Calculated properties

According to rev-vdW-DF2, IrH(CO)<sub>4</sub>(a) → Ir(CO)<sub>4</sub>(a) + H(a) on the Ir(111) surface with a preadsorbed oxygen density of 7.8 atoms/nm² (slab cell with a surface area of 1.03 nm²) (remark: this method missed its lab check on clean surfaces' barriers; the layer rearranges into a higher form than its reference, and a lower one may exist) has an E<sub>TS</sub> − E(gas-phase reactant) of -1.08 eV. According to DFT-r2SCAN, the O<sub>F</sub>–Y<sub>Ca</sub> center in cubic calcium fluoride (space group Fm-3m) (charge 0, atom: O with 1 Y at 2.09 Å and 3 Ca at 2.30 Å, part of the defect) has a ground-state Bader charge of O of -1.42 e.